Relaxed structures from a DFT study of the recoil ejection of AlH from the surface of initially bare Al(111), then modified (added H: 4.8 per nm²)

They can include metastable forms, forms that only their symmetry keeps from distorting, and reference structures, such as a clean host or a free molecule. Many lattices were held, and may come from another functional. Learned potentials proposed many of the starting structures, and made any amorphous part.

A slab (60 Al and 4 H atoms), relaxed in r2SCAN with the first 24 atoms held:
64
Lattice="9.7696 0 0 -4.8848 8.4608 0 0 0 26.9" pbc="T T F"
Al 3.256 0 2
Al 8.141 0 2
Al 0.814 1.41 2
Al 5.699 1.41 2
Al -1.628 2.82 2
Al 3.256 2.82 2
Al 0.814 4.23 2
Al 5.699 4.23 2
Al -1.628 5.641 2
Al 3.256 5.641 2
Al -4.071 7.051 2
Al 0.814 7.051 2
Al 1.628 0 4.303
Al 6.513 0 4.303
Al -0.814 1.41 4.303
Al 4.071 1.41 4.303
Al 1.628 2.82 4.303
Al 6.513 2.82 4.303
Al -0.814 4.23 4.303
Al 4.071 4.23 4.303
Al -3.256 5.641 4.303
Al 1.628 5.641 4.303
Al -0.814 7.051 4.303
Al 4.071 7.051 4.303
Al 7.324 4.195 6.645
Al -0.013 8.454 6.65
Al 2.444 1.404 6.67
Al 7.333 1.401 6.669
Al 0.004 2.804 6.676
Al 4.87 2.811 6.68
Al 2.45 4.214 6.662
Al 0.002 5.614 6.682
Al 4.871 5.622 6.657
Al -2.458 7.044 6.665
Al 2.447 7.029 6.651
Al -4.869 8.457 6.687
Al 5.694 1.385 9.006
Al 3.222 2.798 9.028
Al -1.636 5.636 9.005
Al 0.793 7.039 9.007
Al -1.636 8.456 9.008
Al 3.254 8.452 9.001
Al 0.823 1.419 9.062
Al -1.599 2.796 9.071
Al 0.824 4.187 9.07
Al 5.695 4.22 9.052
Al 3.252 5.601 9.057
Al 5.693 7.03 9.066
Al 1.641 0.015 11.325
Al 4.068 1.395 11.313
Al 6.528 2.799 11.307
Al 4.034 4.155 11.327
Al 1.602 5.686 11.325
Al 6.517 0.035 11.356
Al -0.769 1.422 11.388
Al -0.759 4.237 11.366
Al -0.809 7.079 11.376
Al -3.16 5.619 11.49
Al 4.025 7.1 11.461
H -0.217 2.836 12.309
H 4.192 6.95 13.237
H 6.39 5.716 13.257
Al 4.744 5.37 13.513
H 4.49 4.909 15.003
